DFT results

DD-PBE0 on HSE06 geometries gives Al-site Fe (Fe_Al) in AlN (charge 0, spin 5/2, about C3v symmetry, nucleus: Al with 4 N at 1.88 to 1.90 Å, 3.09 Å from the atom with the most spin, mean of 3 alike) a ²⁷Al quadrupolar coupling constant of 1.72 MHz and a net unpaired spin inside the atomic Voronoi polyhedron of 0.009 electrons. HSE06 hybrid DFT predicts that the Ge–Zr complex (Ge_Al–Zr_Al) in α-Al₂O₃ (No. 167) (charge -1, spin 1/2, about C3 symmetry, nucleus: Al with 6 O at 1.79 to 1.99 Å, 2.99 Å from the atom with the most spin, mean of 3 alike) has a ²⁷Al quadrupolar coupling constant of -4.63 MHz, a η_EFG of 0.82 and a net unpaired spin inside the atomic Voronoi polyhedron of 0.001 electrons.